First-principles data

Q: What does r2SCAN+rVV10 give for polar o-Hf0.5Zr0.5O2 with 6.25% of the cations replaced by Yb and 1.56% of the O sites left vacant as compensation (stress-free, single Hf15Zr15Yb2O63 special quasirandom structure, collective polarization reversal through the nonpolar tetragonal intermediate) (remark: 4f levels left out)?
A: The volume per cation at the transition state is 33.72 Å³ and the computed band gap (at the transition state) is 4.2 eV.

Q: What does RPBE-D3//r2SCAN+rVV10 give for GeH4 over hydroxylated h-La2O3(0001) (hexagonal, 10.0 OH per nm²) (associative (non-dissociative) adsorption at 0.83 nm⁻²) (remark: not checked against measurements; one of several forms of this termination; the surface is metastable, as it has a lower form)?
A: The binding energy to the surface (negative if bound) is -0.32 eV.

Q: What does r2SCAN+rVV10 give for the band of the bend of OH bonded to Mo (mixed with the bend of OH bonded to Si; one mode per cell) at the reacting site after the step O-MoCl4* + H2O → O-MoCl3(OH)* + HCl (earlier: MoCl5 binds at O-H and loses Cl as HCl) on Q³ α-cristobalite SiO2(101) surface (4.9 SiOH nm⁻²) (cell area 1.6 nm²) (remark: such values missed their lab check in r2SCAN+rVV10; the product may have lower forms)?
A: The harmonic wavenumber is 1178 1/cm and the harmonic frequency of the deuterated isotopologue (D replacing H) is 848 1/cm.

Q: What does a mean-field microkinetic model on optB88-vdW//rev-vdW-DF2 (worse than guessing on published processes) give for thermal ALD of TiAl on Al-terminated γ-TiAl(110) from Ti(CH3CH(CH3)O)4, then Al(CH3)3 (doses: 10 Pa for 2 s then 100 Pa for 10 s, with 5 s purges) (remark: this model missed its lab check; the model has no sink for the precursor's carbon, so any that stays limits growth; saturation is unsure, as dense layers rebuild the surface; the cycles deposit an excess of the co-reactant's metal, with solid Al2O3 favoured; the co-reactant alone keeps depositing its own metal)?
A: The net growth per cycle of aluminum at a deposition temperature of 400 °C is 1.2 atoms/nm² and the net growth per cycle of titanium at a deposition temperature of 400 °C is 0.00 atoms/nm².

Q: What does RPBE ΔSCF on r2SCAN+rVV10 geometries give for an O atom (bonded to C, and to 3 Mo of the surface) of intact adsorbed acetone on pristine Mo(110) (coverage = 0.89/nm2)?
A: The binding energy Eb of the oxygen 1s level with respect to the Fermi energy after calibration to one experimental line is 531.83 eV.

Task: estimate the HSE06 hybrid DFT result for P on Ge's site in diamond-cubic Ge (Fd-3m) (at the measured lattice, charge +1, Td symmetry).
Answer: average distance between the defect P and its 4 neighbouring Ge atoms in a supercell of 64 lattice sites sampled at a single k-point 2.421 angstrom

Q: What does RPBE//r2SCAN+rVV10 give for the etch step (*Si)GeF3 + *Si-F → *Si + *Si + GeF4(g) (GeF4 leaving, with a neighbour's F; once the site has reacted with 2 F2) on Si0.5Ge0.5(100)-(2×1), with one F on each dimer atom (at a site where one Ge atom starts bonded to F at 1.70, F at 1.74, F at 1.75, Si at 2.38 Å, 1.22 nm² cell) (remark: r2SCAN+rVV10 missed its lab check on barriers; a higher saddle may lie on the way; a lower path may exist; one random arrangement of the alloy; other bonds change too; the saddle covers only a later part of the step)?
A: The energy barrier is 1.99 eV and the overall barrier including desorption (largest rise from any state to a later one) is 1.99 eV.

Task: estimate the scalar-relativistic r2SCAN result for a free pair of neutral nitrogen and arsenic atoms (interaction energy as a fraction of the bare internuclear repulsion, lowest state identified) (remark: not checked against measurements).
Answer: screening function Φ(R = 1.5 Å) -0.00196

Q: What does r2SCAN with HSE06 band edges give for Ru on the In site (RuIn) in bixbyite indium(III) oxide (Ia-3) (Wyckoff 8a site with 6 O neighbours, mean distance 2.18 Å, under the most favourable growth conditions, Δμ_Ru = 0 eV and Δμ_In = -1.94 eV relative to the elemental phases) (remark: not checked against measurements)?
A: The formation energy E_f of the defect with charge +2 for a Fermi level at the top of the valence band is -3.65 eV, the formation energy E_f of the defect with charge +1 for a Fermi level at the top of the valence band is -1.96 eV and the defect formation energy with EF halfway between the VBM and CBM is -1.04 eV.

Q: What does transition-state theory on r2SCAN+rVV10 give for tetrakis(ethylmethylamido)hafnium adsorbed on a full inhibitor layer of acetylacetone (enol) (bound by Hacac + NH2* → C5H7O2* + NH3; 3.4 per nm²) on amorphous Si3N4 with 4.3 NH2 and 4.3 NH per nm² (1.16 nm² cell) (remark: not checked against measurements; one patch of a glass that a learned potential made; the slab has a lower form; with estimated vibrations)?
A: The log10 of the rate coefficient for molecular desorption in s⁻¹ at 150 °C is 11.6.

Q: What does B2GP-PLYP-D3(BJ)//ωB97X-D3(BJ) give for gaseous Ga(NEt2)3 (name: tris(diethylamido)gallium)?
A: The vertical ionization energy is 7.39 eV.

Q: What does LAK on r2SCAN geometries give for interstitial H (charge 0; as H on metal; nearest metals Zn at 1.7 Å, In at 2.4 Å, Zn at 2.8 Å, In at 2.9 Å and Zn at 3.1 Å) in non-crystalline In-Zn oxide of metal composition In:Zn = 1:2 (remark: not checked against measurements; a learned potential made the glass; the structure isn't a minimum in HSE06; this form is never the stable one in HSE06)?
A: The root-mean-square width of the entire electron spin resonance spectrum arising from indium, gallium and hydrogen hyperfine interactions is 18.0 mT, the rms width of the whole ESR spectrum from In, Ga and H hyperfine coupling with the dominant nucleus omitted is 12.9 mT and the spin PR (fraction of the ~160-atom supercell) is 0.049.